{"compound": "weberite (Na2MgAlF7)", "system": "Na_i migration, ion charge: 1, path: the easiest that leads in all three directions", "method": "r2SCAN on a learned potential's paths", "migration energy for three-dimensional diffusion [eV]": 0.74}
{"compound": "Cd3BeS4", "space_group": "I-42m", "system": "Be migration by the interstitial mechanism, charge: 2, path: the easiest that leads in all three directions", "method": "r2SCAN on a learned potential's paths", "migration energy for three-dimensional diffusion [eV]": 1.65}